First-principles data

orthorhombic Ni8SiP2 [Immm, #71], partner: Mg(0001), face: (0 0 1); r2SCAN+rVV10; work of adhesion to Mg(0001) (r2SCAN+rVV10): 2.40 J/m^2
chalcopyrite Ga2SbAs; r2SCAN+rVV10; work of adhesion to Mg(0001) (r2SCAN+rVV10): 1.05 J/m^2; interfacial energy γ with the magnesium (0001) surface calculated using r2SCAN+rVV10: 0.41 J/m^2; ratio of work of adhesion to work of cohesion for the interface with Mg(0001) (DFT, r2SCAN+rVV10): 0.741
CoBe3 [I4/mmm], partner: Mg(0001), face: (1 1 2); r2SCAN+rVV10; work of adhesion to Mg(0001) (r2SCAN+rVV10): 2.56 J/m^2; ratio of work of adhesion to work of cohesion for the interface with Mg(0001) (DFT, r2SCAN+rVV10): 1.804; interfacial energy γ with the magnesium (0001) surface calculated using r2SCAN+rVV10: 0.94 J/m^2
Li4Hg3Sb [I4/mmm], partner: Mg(0001), face: (1 0 0); r2SCAN+rVV10; work of adhesion to Mg(0001) (r2SCAN+rVV10): 1.08 J/m^2; ratio of work of adhesion to work of cohesion for the interface with Mg(0001) (DFT, r2SCAN+rVV10): 0.761; interfacial energy γ with the magnesium (0001) surface calculated using r2SCAN+rVV10: 0.19 J/m^2
Hf2NiGa3 [Cm]; r2SCAN+rVV10; work of adhesion to Mg(0001) (r2SCAN+rVV10): 2.20 J/m^2; ratio of work of adhesion to work of cohesion for the interface with Mg(0001) (DFT, r2SCAN+rVV10): 1.551
orthorhombic Sc2Sn [Pnma, #62]; r2SCAN+rVV10; work of adhesion to Mg(0001) (r2SCAN+rVV10): 1.61 J/m^2; interfacial energy γ with the magnesium (0001) surface calculated using r2SCAN+rVV10: 0.36 J/m^2; ratio of work of adhesion to work of cohesion for the interface with Mg(0001) (DFT, r2SCAN+rVV10): 1.136
trigonal BaMg5Bi4 [P-3m1, #164]; r2SCAN+rVV10; work of adhesion to Mg(0001) (r2SCAN+rVV10): 0.58 J/m^2; interfacial energy γ with the magnesium (0001) surface calculated using r2SCAN+rVV10: 0.53 J/m^2; ratio of work of adhesion to work of cohesion for the interface with Mg(0001) (DFT, r2SCAN+rVV10): 0.408
rock salt HfN [Fm-3m, #225]; r2SCAN+rVV10; work of adhesion to Mg(0001) (r2SCAN+rVV10): 1.43 J/m^2; interfacial energy γ with the magnesium (0001) surface calculated using r2SCAN+rVV10: 1.23 J/m^2; ratio of work of adhesion to work of cohesion for the interface with Mg(0001) (DFT, r2SCAN+rVV10): 1.012
monoclinic CuNbTe2 [P21/m, #11]; r2SCAN+rVV10; work of adhesion to Mg(0001) (r2SCAN+rVV10): 0.72 J/m^2; interfacial energy γ with the magnesium (0001) surface calculated using r2SCAN+rVV10: 0.39 J/m^2; ratio of work of adhesion to work of cohesion for the interface with Mg(0001) (DFT, r2SCAN+rVV10): 0.506